Calculated properties

crystal & case & theory & remark & result \\
\hline
the gas-phase dissociative ionization e⁻ + AlMe(SiH3) → AlMe⁺ + SiH3 + 2 e⁻ & - & CCSD(T)//ωB97X-D3(BJ) & not checked against measurements & thermochemical threshold energy at 0 K 9.25 eV \\
W(110) (clean surface) & butanoic acid adsorbed, 1.13 nm² cell & optB88-vdW//r²SCAN+rVV10 & not checked against measurements; the adsorbed molecule has a nearly broken bond & molecular adsorption energy (negative if bound) -1.97 eV \\